DFT results

BaCaLa2Co in P4/mmm / DFT-r2SCAN / volume 36.7 Å³ per atom
KCe2InBr8 in #10 / r2SCAN+U / volume 39.8 Å³ per atom